optB86b-vdW predicts that Sn5SbTe4 in I4/mmm, no. 139 has a density of 6.48 g/cm³, an energy relative to competing phases of 18 meV per atom and a DOS(E_F) of 0.26 per eV per atom.
DFT (PBEsol) predicts that RhSn in P213 has a density of 10.91 g/cm³, an energy relative to competing phases of -46 meV per atom and a DOS(E_F) of 0.23 per eV per atom.
DFT (r2SCAN) gives LaIr2Zn4 in I4/mmm a density of 11.43 g/cm³, an energy relative to competing phases of 139 meV per atom, an E_coh per atom of 3.79 eV per atom and a DOS(E_F) of 0.57 per eV per atom.
r2SCAN+U gives ZnV13O18 in P1 a density of 4.84 g/cm³ and an energy relative to competing phases of 92 meV per atom.